formula & case & functional & remark & result \\
\hline
initially bare TiN(100), with N replaced by O at 11.2 per nm² & recoil ejection of TiO from the surface, outward-normal kick to the whole TiO group incl. shared ligands, 4 Ti-O and 3 O-Ti bonds to the surface, Ti 0.88 Å below the highest atom, 0.71 nm² cell, 0 K & RPBE on r²SCAN geometries & not checked against measurements & unrelaxed binding energy of TiO (cost of removal as a neutral unit, all atoms fixed) 7.62 eV \\
SiO2 α-quartz (0001) with 9.7 Q2 silanols per nm², subsequently modified by adding 4.2 HCl per nm² & recoil ejection of Cl from the surface, kick along the outward normal to the Cl atom, which has no covalent bonds to the surface and lies 1.03 Å below the highest atom, 1.44 nm² cell at 0 K & PBEsol on r²SCAN geometries & not checked against measurements; it's an ion on the surface but leaves neutral, so this includes moving an electron & frozen-geometry removal energy E_rem of neutral Cl 5.85 eV \\
AlN(0001) terminated by NH2 on 75 % and NH3 on 25 % of the top-layer Al atoms & recoil ejection of Al(NH3) from the surface, center-of-mass impulse on Al(NH3) along the outward normal, with its Al atom 2.54 Å below the highest atom and 3 Al-N bonds to the substrate, cell area 1.00 nm², T = 0 K & PBEsol on r²SCAN geometries & not checked against measurements & unrelaxed binding energy of Al(NH3) (cost of removal as a neutral unit, all atoms fixed) 14.04 eV \\
initially bare Al(111), then modified (added F: 10.9 per nm²) & recoil ejection of F from the surface, kick along the outward normal to the F atom, which has 1 F-Al bond to the surface and is outermost, 0.83 nm² cell at 0 K & r²SCAN+rVV10 on r²SCAN geometries & the same calculation in r2SCAN missed its lab check on differences between elements' cohesive energies & frozen-geometry removal energy E_rem of neutral F 7.06 eV \\
Si(110), with one H on each top Si atom, then modified (added HF: 4.8 per nm²) & recoil ejection of H from the surface, kick along the outward normal to the H atom, which has 1 H-Si bond to the surface and lies 0.05 Å below the highest atom, 1.25 nm² cell at 0 K & RPBE on r²SCAN geometries & the same calculation in r2SCAN missed its lab check on differences between elements' cohesive energies & frozen-geometry removal energy E_rem of neutral H 3.69 eV \\
initially bare amorphous InGaZnO4, then modified (O replaced by 2 F: 0.9 per nm²) & recoil ejection of GaF from the surface, kick along the outward normal to the group GaF as a whole with ligands that it shared with its neighbours, which has 3 Ga-O, 1 Ga-F and 1 F-In bonds to the surface and whose Ga lies 1.48 Å below the highest atom, 1.16 nm² cell at 0 K & HSE06 on r²SCAN geometries & not checked against measurements; a learned potential made the glass & unrelaxed binding energy of GaF (cost of removal as a neutral unit, all atoms fixed) 9.07 eV \\
initially bare β-Si3N4(10-10), then modified (2 N replaced by 3 O: 3.0 per nm²) & recoil ejection of SiO from the surface, kick along the outward normal to the group SiO as a whole with ligands that it shared with its neighbours, which has 2 Si-N, 1 Si-O and 1 O-Si bonds to the surface and whose Si lies 0.88 Å below the highest atom, 1.32 nm² cell at 0 K & r²SCAN+rVV10 on r²SCAN geometries & not checked against measurements & unrelaxed binding energy of SiO (cost of removal as a neutral unit, all atoms fixed) 14.06 eV \\
1L MoS2 + 2.9 Cl nm⁻² & recoil ejection of MoCl3 from the surface, center-of-mass impulse on MoCl3 along the outward normal, with its Mo atom 2.06 Å below the highest atom and 2 Mo-S bonds to the substrate, cell area 1.40 nm², T = 0 K & RPBE on r²SCAN geometries & not checked against measurements & unrelaxed binding energy of MoCl3 (cost of removal as a neutral unit, all atoms fixed) 2.86 eV \\
amorphous HfO2 with 6.7 OH per nm², then with OH replaced by Cl at 5.0 per nm² & recoil ejection of Cl from the surface, Cl atom 2.01 Å below the topmost atom, with 3 Cl-Hf bonds to the surface, recoil along the outward surface normal, 1.19 nm² cell, 0 K & RPBE on r²SCAN geometries & not checked against measurements; a learned potential made the glass & frozen-geometry removal energy E_rem of neutral Cl 4.98 eV \\
Si0.5Ge0.5(100)-(2 × 1) with singly H-capped dimer atoms and 6.5 × 10¹⁴ cm⁻² of added O & recoil ejection of O from the surface, O pushed directly away from the surface along its normal, 1 O-Ge and 1 O-Si bonds holding it, 1.23 Å beneath the uppermost atom, 1.22 nm² cell at 0 K & DFT-r2SCAN & not checked against measurements & frozen-geometry removal energy E_rem of neutral O 7.93 eV \\
initially clean Cu(111) with 13.7 O atoms added per nm² & recoil ejection of Cu from the surface, Cu launched straight out along the surface normal, 4×Cu-Cu + 2×Cu-O bonds, 0.93 Å under the highest atom, A = 0.66 nm², T = 0 K & PBEsol on r²SCAN geometries & the same calculation in r2SCAN missed its lab check on differences between elements' cohesive energies; may be of another electronic state than r2SCAN's & frozen-geometry removal energy E_rem of neutral Cu 5.02 eV \\
rearranged form of amorphous Al2O3 with OH, then modified (added HCl: 0.9 per nm²) & recoil ejection of Cl from the surface, kick along the outward normal to the Cl atom, which has 1 Cl-Al bond to the surface and lies 0.34 Å below the highest atom, 1.11 nm² cell at 0 K & r²SCAN+rVV10 on r²SCAN geometries & not checked against measurements; a learned potential made the glass & frozen-geometry removal energy E_rem of neutral Cl 5.59 eV \\
initially bare MgO(100), then modified (O replaced by 2 Cl: 0.7 per nm²) & recoil ejection of MgCl from the surface, kick along the outward normal to the group MgCl as a whole with ligands that it shared with its neighbours, which has 4 Mg-O and 3 Cl-Mg bonds to the surface and whose Mg lies 2.45 Å below the highest atom, 1.41 nm² cell at 0 K & r²SCAN+rVV10 on r²SCAN geometries & not checked against measurements & unrelaxed binding energy of MgCl (cost of removal as a neutral unit, all atoms fixed) 10.90 eV \\
rearranged form of fluorinated β-Ga2O3(010), with terminal F and bridging F & recoil ejection of O from the surface, O atom 3.01 Å below the topmost atom, with 4 O-Ga bonds to the surface, recoil along the outward surface normal, 1.37 nm² cell, 0 K & r²SCAN+rVV10 on r²SCAN geometries & not checked against measurements & frozen-geometry removal energy E_rem of neutral O 8.41 eV \\
initially clean Mo(100) with 5.1 F atoms added per nm² & recoil ejection of MoF from the surface, kick along the outward normal to the group MoF as a whole with ligands that it shared with its neighbours, which has 9 Mo-Mo and 1 F-Mo bonds to the surface and whose Mo lies 1.48 Å below the highest atom, 0.79 nm² cell at 0 K & DFT-r2SCAN & this method missed its lab check on differences between elements' cohesive energies; r2SCAN probably overstates the slab's magnetism & unrelaxed binding energy of MoF (cost of removal as a neutral unit, all atoms fixed) 7.10 eV \\
GaN(0001) terminated by OH on 75 % and H2O on 25 % of the top-layer Ga atoms & recoil ejection of H2O from the surface, center-of-mass impulse on H2O along the outward normal, with its O atom 0.52 Å below the highest atom and 1 O-Ga bond to the substrate, cell area 1.05 nm², T = 0 K & PBEsol on r²SCAN geometries & not checked against measurements & unrelaxed binding energy of H2O (cost of removal as a neutral unit, all atoms fixed) 2.62 eV \\